Computed values

We ran rev-vdW-DF2 on the band of the rock of CH3 bonded to Pt (6 modes per cell) at the reacting site after the step Pt(MeCp)Me3 → C9H15Pt* + H* (Pt(MeCp)Me3 dissociates at a C-H bond of the ring's methyl) on Ru(0001) covered by a quarter monolayer of hcp-hollow O in a (2×2) structure (1.0 nm² cell) (remark: not checked against measurements; the product may have lower forms) and found that its IR band intensity per simulation cell (electric field along the surface normal) is 10 km/mol.
When a-In-Si-O (In:Si = 14:1) containing an H_i defect is calculated with r²SCAN (remark: a learned potential made the glass; probably too shallow; leaves out levels buried in the valence band), the site-to-site spread (SD) of the occupied H Kohn-Sham eigenvalue, charge state -1 is 0.16 eV.
When an O atom (neighbours Zn at 2.04 Å (which has 4 O), In at 2.15 Å (5 O), In at 2.18 Å (5 O), In at 2.18 Å (3 O); 2.98 Å from the defect) at an O vacancy with one H 2.5 Å away (charge 0; as H on metal; the missing O was bonded to 3 In; the metals nearest to the vacant site are In at 2.1 Å, In at 2.1 Å, In at 2.2 Å, Zn at 2.9 Å and Ga at 3.5 Å) in a-InGaZnO<sub>4</sub> model prepared by cooling at 3 K/ps is calculated with HSE06 on r2SCAN geometries (remark: not checked against measurements; a learned potential made the glass; it may ionize in a larger cell; this form is never the stable one in HSE06), the ¹⁷O a<sub>iso</sub> is -81.5 MHz, the principal ¹⁷O hyperfine coupling constant of smallest magnitude is -72.3 MHz, the principal value of A(¹⁷O) with the second-largest magnitude is -73.3 MHz and the largest-magnitude principal component of the oxygen-17 hyperfine interaction is -99.0 MHz.
When the cleavage of the In–N bond by HF in water for the InCl<sub>2</sub>(H<sub>2</sub>O)-NHIn(OH)<sub>2</sub>(H<sub>2</sub>O) cluster model of InN (3 further explicit waters, etchant at 1 mol/L, a path on which the metal first binds the new group) is calculated with PBE0-D3(BJ)/SMD//B3LYP-D4 (remark: this method missed its lab check; includes the metal's uptake of water; the metal may hold too few waters; forms with a further bridge, which can be much lower, were left out), the free energy of the pre-reaction complex with respect to the isolated reactants at 25 °C is -34.5 kJ mol⁻¹, the Gibbs energy of activation Δ‡G for TS1 measured from the isolated reactants (formation of the In-F bond, 25 °C) is 1.2 kJ mol⁻¹, the G(intermediate) − G(separated reactants) at 25 °C (bond intact, new non-aqua ligand on the metal) is -34.5 kJ mol⁻¹, the Gibbs free energy of TS2 (In–N bond cleavage with H transfer) relative to the separated reactants at 25 °C is 26.2 kJ mol⁻¹ and the relative free energy of the product complex (PC) at 25 °C, with the sum of the isolated reactants set to zero is -51.1 kJ mol⁻¹.
We ran HSE06+D3(BJ)//r2SCAN+rVV10 on a single indium atom supported on bare m-ZrO<sub>2</sub>(-111) (remark: the same calculation in r2SCAN+rVV10 missed its lab check on metal adatoms) and found that its energy of adsorption from the free atom (negative for stable adsorption) is -1.489 eV.
When an O atom (bonded to 1 In, 1 Ga and 1 Zn; 3.36 Å from the defect) at interstitial H (charge -1; as H on metal; nearest metals In at 1.8 Å, In at 1.9 Å, Zn at 2.7 Å, Zn at 3.0 Å and In at 3.2 Å) in amorphous In-Ga-Zn oxide (In:Ga:Zn = 2:1:1) is calculated with HSE06 on r2SCAN geometries (remark: such values missed their lab check; a learned potential made the glass; usually not the lowest form at this charge), the oxygen-17 quadrupolar coupling C_Q is 4.36 MHz.
We ran HSE06 on an O atom (bonded to 1 Hf at 2.01 Å and 2 Zr at 2.18 to 2.20 Å; 2.7 Å from the defect's centre; 1.9 Å into the amorphous Hf0.5Zr0.5O2 from the SiO2/Hf0.5Zr0.5O2 interface nearest the channel's lower face) at an O vacancy (charge 0; 2.8 Å into the amorphous Hf0.5Zr0.5O2 from the SiO2/Hf0.5Zr0.5O2 interface nearest the channel's lower face) in a stack of Hf<sub>0.5</sub>Zr<sub>0.5</sub>O<sub>2</sub>/SiO<sub>2</sub> gate stack on Si(001) (remark: one small model of the interface) and found that its O IAO charge (ground state) is -0.80 e.
When the reaction CH3OH* → CH3O* + H* on Mo(110) precovered with 12.5 CO per nm² (1.12 nm² cell) is calculated with harmonic transition-state theory on optB88-vdW//rev-vdW-DF2 (remark: the same calculation in rev-vdW-DF2 missed its lab check on clean surfaces' barriers; any barrier to entering the layer is left out), the log10 of the reactive uptake coefficient at 300 °C, excluding site blocking by the layer is -5.9.
When a vacancy of N next to interstitial H in beta-Si3N4 (space group P63/m) (on the N site with 3 Si neighbours at a mean 1.73 Å, net spin 0 μB at charge 0 and 1 μB at charge -1, in a metastable form at charge -1) is calculated with DD-r2SCAN (remark: one charge is never the lowest (negative U); such values missed their lab check), the vertical photoluminescence energy for electron capture at charge 0 is 0.73 eV, the vertical excitation energy from the defect level to the CBM, initial charge state -1 is 2.51 eV, the vertical luminescence energy for valence-band hole capture, initial defect charge -1 is 4.44 eV and the vertical hole photoionization energy of the defect in charge state 0 is 6.22 eV.
We ran rev-vdW-DF2 on the reaction Ir(acac)(CO)2* → Ir(acac)(CO)* + CO* on Ir(111) precovered with 5.6 CO per nm² (1.61 nm² cell, acac: acetylacetonate) (remark: this method missed its lab check on clean surfaces' barriers) and found that its activation energy (E<sub>a</sub>) relative to the adsorbed reactant state is 0.60 eV, its energy of the activated complex relative to the reactant in the gas phase is -1.50 eV and its change in apparent activation energy relative to the clean surface, both measured from the gas phase is 1.07 eV.
We ran r2SCAN+rVV10 on single Re atom on freestanding 1H-MoSe<sub>2</sub> monolayer with one Se vacancy in the top Se layer (where it lands from below) and found that its Bader partial charge of rhenium is 0.48 e, its Hirshfeld atomic spin moment, Re is 4.79 Bohr magnetons, its total spin moment of the cell is 7 Bohr magnetons and its minimum Re–Se distance is 2.61 Å.
We ran rev-vdW-DF2 on the reaction Cu(hfac)(cod)* → Cu(cyclo[CCH2CH2CHCHCH2CH2CH])(hfac)* + H* on Al-terminated θ-CuAl2(001) (cod: 1,5-cyclooctadiene, hfac: hexafluoroacetylacetonate) (remark: a lower path, on which other bonds change too, may exist; it probably has a faster way to split) and found that its C-H bond length in the transition state (breaking bond) is 1.48 Å, its modulus of the imaginary harmonic frequency of the transition structure on a rigid slab is 1051 cm⁻¹, its net QTAIM charge on the adsorbate in the transition state is -2.83 e and its ZPE correction to the forward barrier is -0.21 eV.